First-principles data

Calculations on SSe3TeZn5 (space group Imm2) ((001)-plane biaxial strain: -1.5%) with GGA-PBEsol yield a mean electron effective mass of 0.10 electron masses.